| crystal | symmetry | method | formation energy [eV/atom] |
|---|---|---|---|
| Hf3Zr5N8 | P3m1 | DFT (LDA) | -2.16 |
| Co₂RhPt | P3m1, trigonal | DFT-PBE | 0.05 |